DFT results

crystal & functional & remark & result \\
\hline
a single Hf adatom on bare TiN(111), ending in Ti & transition-state theory on rev-vdW-DF2 & the same calculation in r2SCAN+rVV10 missed its lab check on barriers; the search for paths was incomplete; the program warned about an electronic state & adatom hop rate per path along the easy diffusion direction at 25 °C 3.6e+09 s⁻¹; adatom hop rate per path along the easy diffusion direction at 100 °C 1.1e+10 s⁻¹; adatom hop rate per path along the easy diffusion direction at 250 °C 4.3e+10 s⁻¹ \\
single Zr atom adsorbed on Al(111) & transition-state theory on PBEsol with r2SCAN+rVV10's prefactor & the same calculation in r2SCAN+rVV10 missed its lab check on barriers & adatom hop rate per path along the easy diffusion direction at 25 °C 6.8e+09 s⁻¹; adatom hop rate per path along the easy diffusion direction at 100 °C 2e+10 s⁻¹; adatom hop rate per path along the easy diffusion direction at 250 °C 7e+10 s⁻¹ \\
a single Pd adatom on Rh(100) & transition-state theory on r2SCAN+rVV10 & this method missed its lab check on barriers; the program warned about an electronic state & adatom hop rate per path along the easy diffusion direction at 25 °C 0.10 s⁻¹; adatom hop rate per path along the easy diffusion direction at 100 °C 52 s⁻¹; adatom hop rate per path along the easy diffusion direction at 250 °C 61000 s⁻¹; adatom hop rate per path along the easy diffusion direction at 400 °C 3.1e+06 s⁻¹ \\
single Fe adatom on bare CoSi2(111), ending in a Si-Co-Si trilayer & transition-state theory on RPBE with r2SCAN+rVV10's prefactor & the same calculation in r2SCAN+rVV10 missed its lab check on barriers & adatom hop rate per path along the easy diffusion direction at 25 °C 2e-16 s⁻¹; adatom hop rate per path along the easy diffusion direction at 100 °C 1.1e-10 s⁻¹; adatom hop rate per path along the easy diffusion direction at 250 °C 0.00042 s⁻¹; adatom hop rate per path along the easy diffusion direction at 400 °C 1.8 s⁻¹ \\
one Ti adatom on strained Cu(110) (ε$_{xx}$ = ε$_{yy}$ = +3%) & transition-state theory on PBEsol with r2SCAN+rVV10's prefactor & not checked against measurements; the adatom is metastable, as it's lower once it enters or rearranges the surface & adatom hop rate per path along the easy diffusion direction at 25 °C 4.5e+10 s⁻¹; adatom hop rate per path along the easy diffusion direction at 100 °C 1e+11 s⁻¹ \\
single Cu atom adsorbed on a pseudomorphic Ag bilayer on Pt(111) & transition-state theory on RPBE with PBEsol's prefactor & not checked against measurements; the added element's arrangement is assumed; only a scale, as the barrier is under 3 kT & adatom hop rate per path along the easy diffusion direction at 25 °C 7.3e+11 s⁻¹; adatom hop rate per path along the easy diffusion direction at 100 °C 8.9e+11 s⁻¹; adatom hop rate per path along the easy diffusion direction at 250 °C 1.1e+12 s⁻¹; adatom hop rate per path along the easy diffusion direction at 400 °C 1.3e+12 s⁻¹ \\